With BLYP, we obtain for a nanosheet of Zr₂TiSe₆ a work function of 4.9 eV.
Calculations on a nanosheet of Pt₃Te₂ (under an in-plane biaxial strain of +1%) with DFT (PBE) yield a work function of 4.0 eV.
Calculations on a nanosheet of Zr₂HfSnTe₈ (under an in-plane biaxial strain of -1.6%) with DFT (PBEsol) yield a work function of 5.0 eV.
With DFT-LDA, we obtain for a nanosheet of AlGa₂Sb₃Te₉ (remark: doubtful) a work function of 5.2 eV.